| Formula | Space group | Theory | Result |
|---|---|---|---|
| Ga4 Pt3 Rh1 Y2 | No. 115 | r2SCAN meta-GGA | plasma energy ħω_p 4.48 eV; r.m.s. Fermi speed 4.68 ×10⁵ m/s; λ × ρ_0 13.2 ×10⁻¹⁶ Ω m²; min. plasma freq. 3.79 eV; Drude plasma energy (maximum over directions) 4.79 eV; product of bulk resistivity and mean free path (ρ_0λ) along the optimal axis 11.8 ×10⁻¹⁶ Ω m² |
| BaRhGe | P21/c | r2SCAN meta-GGA | plasma energy ħω_p 1.70 eV; r.m.s. Fermi speed 3.03 ×10⁵ m/s; λ × ρ_0 55.0 ×10⁻¹⁶ Ω m²; min. plasma freq. 1.11 eV; Drude plasma energy (maximum over directions) 2.12 eV; product of bulk resistivity and mean free path (ρ_0λ) along the optimal axis 37.9 ×10⁻¹⁶ Ω m² |
| Ag3 Cu1 Sn4 Sr2 | No. 115 | r2SCAN meta-GGA | plasma energy ħω_p 5.26 eV; r.m.s. Fermi speed 8.18 ×10⁵ m/s; λ × ρ_0 14.9 ×10⁻¹⁶ Ω m²; min. plasma freq. 4.44 eV; Drude plasma energy (maximum over directions) 5.62 eV; product of bulk resistivity and mean free path (ρ_0λ) along the optimal axis 13.0 ×10⁻¹⁶ Ω m² |
| Au2 Zn9 Zr3 | No. 71 | r2SCAN meta-GGA | plasma energy ħω_p 3.28 eV; r.m.s. Fermi speed 4.06 ×10⁵ m/s; λ × ρ_0 20.5 ×10⁻¹⁶ Ω m²; min. plasma freq. 2.79 eV; Drude plasma energy (maximum over directions) 3.87 eV; product of bulk resistivity and mean free path (ρ_0λ) along the optimal axis 15.8 ×10⁻¹⁶ Ω m² |
| Y2MgAl | Fm-3m | r2SCAN meta-GGA | plasma energy ħω_p 3.07 eV; r.m.s. Fermi speed 4.04 ×10⁵ m/s; λ × ρ_0 21.8 ×10⁻¹⁶ Ω m² |
| Al1 Ge1 | No. 44 | r2SCAN meta-GGA | plasma energy ħω_p 5.64 eV; r.m.s. Fermi speed 11.6 ×10⁵ m/s; λ × ρ_0 20.5 ×10⁻¹⁶ Ω m²; min. plasma freq. 1.84 eV; Drude plasma energy (maximum over directions) 9.13 eV; product of bulk resistivity and mean free path (ρ_0λ) along the optimal axis 8.80 ×10⁻¹⁶ Ω m² |
| Co4 Cu1 Ti3 | No. 166 | r2SCAN meta-GGA | plasma energy ħω_p 3.13 eV; r.m.s. Fermi speed 3.36 ×10⁵ m/s; λ × ρ_0 18.1 ×10⁻¹⁶ Ω m²; min. plasma freq. 3.04 eV; Drude plasma energy (maximum over directions) 3.17 eV; product of bulk resistivity and mean free path (ρ_0λ) along the optimal axis 17.9 ×10⁻¹⁶ Ω m² |
| C3 In1 Y3 | No. 51 | r2SCAN meta-GGA | plasma energy ħω_p 3.47 eV; r.m.s. Fermi speed 5.63 ×10⁵ m/s; λ × ρ_0 24.2 ×10⁻¹⁶ Ω m²; min. plasma freq. 2.26 eV; Drude plasma energy (maximum over directions) 4.02 eV; product of bulk resistivity and mean free path (ρ_0λ) along the optimal axis 19.6 ×10⁻¹⁶ Ω m² |
| Co1 Ho1 Sn1 | No. 62 | r2SCAN meta-GGA | plasma energy ħω_p 1.56 eV; r.m.s. Fermi speed 1.96 ×10⁵ m/s; λ × ρ_0 43.8 ×10⁻¹⁶ Ω m²; min. plasma freq. 1.49 eV; Drude plasma energy (maximum over directions) 1.62 eV; product of bulk resistivity and mean free path (ρ_0λ) along the optimal axis 43.5 ×10⁻¹⁶ Ω m² |
| B4 Co3 Fe1 | No. 6 | r2SCAN meta-GGA | plasma energy ħω_p 1.85 eV; r.m.s. Fermi speed 1.95 ×10⁵ m/s; λ × ρ_0 31.5 ×10⁻¹⁶ Ω m²; min. plasma freq. 1.62 eV; Drude plasma energy (maximum over directions) 2.13 eV; product of bulk resistivity and mean free path (ρ_0λ) along the optimal axis 25.5 ×10⁻¹⁶ Ω m² |
| Sc3Ni2Al4 | P-6 | r2SCAN meta-GGA | plasma energy ħω_p 3.16 eV; r.m.s. Fermi speed 4.55 ×10⁵ m/s; λ × ρ_0 23.7 ×10⁻¹⁶ Ω m²; min. plasma freq. 1.40 eV; Drude plasma energy (maximum over directions) 5.09 eV; product of bulk resistivity and mean free path (ρ_0λ) along the optimal axis 9.57 ×10⁻¹⁶ Ω m² |
| Y4PtIn3 | P4/mmm | r2SCAN meta-GGA | plasma energy ħω_p 3.95 eV; r.m.s. Fermi speed 5.40 ×10⁵ m/s; λ × ρ_0 18.4 ×10⁻¹⁶ Ω m²; min. plasma freq. 3.16 eV; Drude plasma energy (maximum over directions) 4.29 eV; product of bulk resistivity and mean free path (ρ_0λ) along the optimal axis 16.1 ×10⁻¹⁶ Ω m² |